Fe2CoGe (F-43m), Ru substituting for Fe (next to 4 Co and 4 Fe), 1 in 16 / GGA-PBEsol / energy of substitution 1.2 eV
rhombohedral Ir4Ni (R-3m, rhombohedral), Ni-site Cu, 1 in 7 / HSE06 hybrid DFT / energy of substitution 0.0 eV
Ta2Si (I4/mcm), Pt substituting for Ta, 1 in 16 / r2SCAN+D3(BJ)+SOC / energy of substitution 0.7 eV
HfPt2S3Se3, Te substituting for S (site 2 of 3) in a sheet, 1 in 9 / r2SCAN+rVV10 / energy of substitution 0.0 eV